First-principles data

Crystal, Case, Functional, Remark, Result
the sublimation 2 HfCl4(s) → Hf2Cl8(g), "chain structure, space group P2/c, 2 formula units per primitive cell", PBE0-D4//rev-vdW-DF2, the same calculation in rev-vdW-DF2 missed its lab check on differences between like compounds, static sublimation energy without vibrational contributions 151.2 kJ mol⁻¹; molar enthalpy of sublimation at T = 298 K 146.3 kJ mol⁻¹
amorphous InGaZnO₄ bearing 6.9 OH groups per square nanometer, "surface Ga atom (bonded to 4 O, and to N of the adsorbate; 2.3 Å below the adsorbate-free surface's top heavy atom) beside intact adsorbed HNMe2, coverage 0.86 × 10¹⁴ cm⁻²", r2SCAN ΔSCF on r2SCAN+rVV10 geometries, "its lab check passed, but had no case like this; one small patch, and a learned potential made the glass; the surface is metastable, as it has a lower form", Ga 2p3/2 core-level shift with respect to the substrate line 0.45 eV; initial-state contribution to the Ga 2p3/2 core-level shift relative to the substrate peak 0.28 eV; final-state contribution to the Ga 2p3/2 core-level shift relative to the substrate peak 0.17 eV